Computed values

Crystal, Symmetry, System, experimental value, Method, Remark, Maximum spin magnetic moment on a single atom [μB]
Al2MnO4 spinel, No. 227, -, "ordered moment = 3.7 μB (spinel, for Mn, neutron diffraction)", RPBE, -, 4.496
Cl6RhTi, No. 5, -, -, PBE+D3(BJ), -, 0.416
MoS4V, No. 164, -, -, HSE06, -, 0.986
BrCl5Ni3, No. 8, -, -, r2SCAN0, -, 1.695
Br3CsV, No. 194, "(11-20) slab, t_film = 14.9 Å", -, PBEsol, not the ground state, 2.444
GeCrTe3, -, "Al substituting for Cr in a sheet, 1 in 6", -, PBEsol, -, 2.994
Br2Co, -, isolated sheet, -, LDA, -, 2.359
MnWO4, P2/c, "(001) surface, 7.5 Å film", -, PBEsol, -, 4.380
cubic BaO3Zr, No. 221, "vanadium atom occupying a Zr lattice site, site fraction 1/8", -, PBEsol, doubtful, 0.906
chalcopyrite AgGaSe2, -, "point defect Sb_{Se}, 6.25% Sb substitution", -, PBEsol, -, 0.167
ordered Cd0.5Zn0.5O, No. 160, "point defect P_{O} (next to 1 Cd and 3 Zn), 7.14% P substitution", -, PBE, -, 0.243
Na6MnCl8, Fm-3m, -, -, PBEsol, -, 4.841
MnNi2Cl6, C2/m, "sheet, 2 layers", -, vdW-DF-cx, -, 4.583
GdKO2, No. 166, "(11-20) slab, t_film = 7.0 Å", -, PBEsol, -, 6.773
CeGe2Mn2, No. 139, "neutral point defect V_{Ce}, 25-atom simulation cell", -, PBEsol, -, 2.074
graphite (C), No. 194, "neutral point defect V_{C} (site 2 of 2), 48-atom simulation cell", -, r2SCAN+rVV10, -, 0.370